| Compound | Space group | System | Theory | Remark | Result |
|---|---|---|---|---|---|
| Mg3O8Zn5 | No. 8 | -0.5% axial strain in the [100] direction | DFT-PBEsol | - | directionally averaged hole effective mass (harmonic mean) 0.704 mₑ; energy difference ΔE with respect to the unstrained lattice 0.132 meV per atom; uniaxial stress (+ tensile, − compressive) -0.586 GPa |
| Cd6PbS7 | No. 160 | - | DFT (LDA) | doubtful | directionally averaged hole effective mass (harmonic mean) 1.201 mₑ |
| HfO6Sr2Zr | No. 14 | (001) in-plane biaxial strain of +0.8% | DFT-r2SCAN | doubtful | directionally averaged hole effective mass (harmonic mean) 7.095 mₑ |
| Mo2SeS3 | - | sheet, +1.2% uniaxial strain along a shortest lattice vector | GLLB-SC | - | directionally averaged hole effective mass (harmonic mean) 0.565 mₑ |
| C4Fe3Ru | No. 146 | (11-20) in-plane biaxial strain of -2.25% | GLLB-SC | doubtful: the k-points may have missed a band edge, or a crossing of bands | directionally averaged hole effective mass (harmonic mean) 2.203 mₑ |
| Be2GeO6Ti | No. 146 | - | PBEsol+U | - | directionally averaged hole effective mass (harmonic mean) 2.507 mₑ |
| wurtzite AlN | P63mc | -0.8% biaxial strain in the (10-10) plane | WC | - | directionally averaged hole effective mass (harmonic mean) 0.645 mₑ |
| RbNa5S6 | Amm2 | +1.5% biaxial strain in the (010) plane | DFT (LDA) | - | directionally averaged hole effective mass (harmonic mean) 1.195 mₑ; energy difference ΔE with respect to the unstrained lattice 1.223 meV per atom; ⟨σ∥⟩ (tension positive) 0.721 GPa |